{"formula": "CaTaNbRu3", "sg": "I4/mmm, tetragonal", "xc": "DFT-LDA", "remark": "doubtful: it includes the strain energy of another functional's geometry", "energy of mixing from CaNb2Ru3 and CaTa2Ru3 in the P4/mmm structure [meV/atom]": 0.228}